Computed values

- CsAgHfF$_{6}$ (space group #149), [1$\bar{1}$00]–[11$\bar{2}$0] shear strain: +2.25%: DFT-HSE06 calculated energy gap 5.5 eV
- Ir3NiSi2 (space group P-4m2): r2SCAN+rVV10 calculated energy gap 0.0 eV
- LuTaN$_{2}$O (space group #46): DFT-HSE06 calculated energy gap 2.0 eV
- Ni$_{3}$Al (space group #225): DFT (LDA) calculated energy gap 0.0 eV; vs measured: Ni3Al (Cu3Au type, Pm-3m): band gap 0 eV (a metal, no gap)
- PdSbAs (space group #31), +1.6% equibiaxial strain in (001), other strain components zero: r2SCAN-L calculated energy gap 0.0 eV
- BeRu$_{3}$Ti$_{4}$ (space group #229): WC calculated energy gap 0.0 eV
- orthorhombic InS: DD-r2SCANH calculated energy gap 1.7 eV; vs measured: band gap 2.07 eV (β, orthorhombic, indirect)
- HfPdAgGa (space group #216), constrained to the HfPdCuGa lattice: HISS calculated energy gap 0.0 eV